Q: What does DFT (r2SCAN) give for a (10-10)-oriented hexagonal Al3BC surface [P63/mmc, #194]?
A: The specific surface energy is 1.8 J m-2.